First-principles data

We ran r2SCAN+rVV10 on La3In5O12 [Ia-3d] and found that its ΔEf is -2.57 eV/atom.

When NbMg2N3 [Cmc2_1] is calculated with r2SCAN meta-GGA, the ΔEf is -1.20 eV/atom.

We ran r2SCANh on wolframite-type MoMnO4 and found that its ΔEf is -2.17 eV/atom. Experiment gives MoMnO4 (C2/m) a formation enthalpy of -284.8 kcal/mol (298 K, solution calorimetry).

We ran r2SCAN meta-GGA on CoMo3B3 [Cmcm] and found that its ΔEf is -0.48 eV/atom.

We ran r2SCAN meta-GGA on Al6Sr5 [P-6m2] and found that its ΔEf is -0.26 eV/atom.

When half-Heusler HfCoBi [F-43m] is calculated with r2SCAN+rVV10, the ΔEf is -0.34 eV/atom.

We ran r2SCAN meta-GGA on Ag3Cu2Li4 [P-1] and found that its ΔEf is -0.07 eV/atom.

When MnIBr3 [P2/c] is calculated with r2SCAN+U+rVV10, the ΔEf is -0.61 eV/atom.